Simulation summary

A C atom (in a molecule with no bond to the surface; bonded to 2 H, O and C; one of 2 alike) of intact adsorbed ethylene glycol on silanol-terminated SiO2 (α-cristobalite, (101) face) with 4.9 single ≡Si–OH sites per nm² (coverage = 0.61/nm2) was studied in HSE06 ΔSCF on r2SCAN+rVV10 geometries (remark: not checked against measurements), where its core-level C 1s binding-energy shift (relative to C bonded to 2 H, O and C in gaseous glycol, a mean over 2 such atoms) equals 0.17 eV.